Simulation summary

compound & space group & method & result \\
\hline
Na$_4$CdH$_6$ & Cc, no. 9 & r2SCAN + spin-orbit coupling & spin splitting of the valence band 17 meV; SOC-induced conduction-band spin splitting 0.00 meV \\
NaCaB5O6(OH)6·5H2O & P-1 & r2SCAN+rVV10 & stiffness coefficient c$_{11}$ 89.2 GPa; stiffness coefficient c$_{12}$ 22.4 GPa; stiffness coefficient c$_{13}$ 24.5 GPa; stiffness coefficient c$_{22}$ 94.7 GPa; stiffness coefficient c$_{23}$ 28.5 GPa; stiffness coefficient c$_{33}$ 70.8 GPa \\
C$_{18}$H$_{26}$K$_2$N$_2$O$_4$S$_4$ & P-1, no. 2 & r2SCAN+rVV10 & effective density of states for holes at T = 300 K 8.5e+20 cm^-3; energy separation ΔE to the next valence band 0.09 eV \\
Ta$_4$NbSn & C2/m, no. 12 & r2SCAN meta-GGA & mean atomic volume 18.6 Å3/atom \\
Zn$_2$CoO$_4$ & P4$_1$22, no. 91 & r2SCAN+U & energy separation to the next valence band of the same spin 0.00 eV \\
ScTe5 & Cm & r2SCAN+rVV10 & optical absorption per unit volume of a small spherical particle in water between 400 and 700 nm 12 μm²/μm³; optical absorption per unit volume of a small spherical particle in water between 700 and 1350 nm 5.5 μm²/μm³ \\
Tl$_2$Mg$_3$Br$_8$ & C2/m, no. 12 & r2SCAN shifted to the HSE06 gap + spin-orbit coupling & index of refraction for b-polarized light (589 nm) 1.94; refractive index n$_c$ at 589 nm 1.94; n(589 nm) for E ⊥ bc 2.03 \\
CaMn$_2$O$_2$(PO$_4$)$_2$ & Fddd, no. 70 & r2SCAN+U & electron effective mass m* 1.40 mₑ \\
MnInCrS$_4$ & Imma, no. 74 & r2SCAN shifted to the HSE06 gap & n$_a$(589 nm) 2.93; index of refraction for b-polarized light (589 nm) 2.94; refractive index n$_c$ at 589 nm 2.85 \\
cubic perovskite ScRh$_3$B & - & r2SCAN meta-GGA & bare intraband plasma frequency ħω_p 3.68 eV; lowest-energy plasmon 14.16 eV; percentage of solar radiation absorbed by an opaque slab 47 %; visible light transmittance of a 10 nm film 14 %; average imaginary part of the interband relative permittivity (800–2500 nm) 16 \\
C6H10N8S2 & C2/c & HSE06 hybrid DFT & calculated energy band gap 5.00 eV \\
La$_2$MnNi$_3$Sb$_4$ & P-4m2, no. 115 & r2SCAN meta-GGA & calculated density 7.86 g/cm³ \\